DFT results

Formula & Symmetry & System & Theory & Remark & Result \\
\hline
tetragonal RhY$_2$Mg & P4/mmm & - & hybrid DFT (HSE06) & - & density of states within about 0.2 eV of the Fermi level 0.718 states/eV per atom; shear modulus (Hill average) 25.10 GPa; Young's modulus (Hill average) 66.21 GPa; elastic constant C11 112.7 GPa; elastic constant C12 53.59 GPa; elastic constant C13 48.42 GPa \\
tetragonal W$_3$Ti$_2$Ta & P4/mmm & - & DFT (r2SCAN) & - & volume 16 Å³ per atom \\
cubic AlAu & P2$_1$3 & lattice parameters set to PdAl values & DFT (r2SCAN) & - & density of states within about 0.2 eV of the Fermi level 0.175 states/eV per atom \\
cubic Na$_2$TeBr$_6$ & Fm-3m & - & DFT (r2SCAN) & - & density 3.611 g/cm³; mean distance to the nearest neighbour 2.933 Å; lattice constant a 10.63 Å; mean distance from the Na site to its 12 nearest neighbours 3.758 Å \\
tetragonal AgSrSCl & P4/nmm & - & DFT (r2SCAN) & - & static dielectric constant 31 \\
LaRhAl5 & P4/mmm & - & DFT (r2SCAN) & - & density 4.628 g/cm³; mean distance to the nearest neighbour 2.706 Å; lattice constant a 4.361 Å; lattice constant c 7.108 Å; mean distance from the Rh site to its 8 nearest neighbours 2.555 Å \\
trigonal ordered PtS$_{0.75}$Se$_{1.25}$ & P3m1 & (0001) plane strained biaxially by +2% & rMGGAC & - & density of states within about 0.4 eV of the Fermi level 0.156 states/eV per atom \\
tetragonal HfSc$_2$In & P4/mmm & - & hybrid DFT (HSE06) & without LO-TO splitting & highest zone-center phonon 200 cm⁻¹ \\
hexagonal Ca$_3$SeC$_3$ & P-6m2 & ε_[0001] = -2.25%, uniaxial & DFT (r2SCAN) & - & lowest optical phonon at the zone centre (negative if imaginary) 87.96 cm⁻¹ \\
InGa4P3As2 & R3m & - & DFT (r2SCAN) & - & lowest optical phonon at the zone centre (negative if imaginary) 45.15 cm⁻¹ \\
trigonal In$_3$Co$_2$ & P-3m1 & - & HISS & - & magnetic moment 0.8 μB per atom \\
Rb2Na2MgZn3As4 & Fmm2 & at 4.5 GPa & PET-OMat-S+D3(BJ) (machine-learned potential) & without LO-TO splitting & highest zone-center phonon 323 cm⁻¹ \\
CoFe8 & I4/mmm & - & PET-OMat-S (machine-learned potential) & - & bulk modulus 54 GPa \\
hexagonal MoSnS$_2$Se$_2$ & P-6m2 & - & PBEsol+DMFT & - & largest lasting moment of a d shell in the paramagnet 0.053 μB; largest instantaneous moment of a d shell 1.780 μB \\
TiMo2AlC2 & P63/mmc & - & r2SCAN+SOC & - & computed band gap 0.0 eV \\
tetragonal ZnNiBaAs$_2$ & I-4m2 & - & SevenNet-l3i5 (machine-learned potential) & without LO-TO splitting & highest zone-center phonon 187 cm⁻¹ \\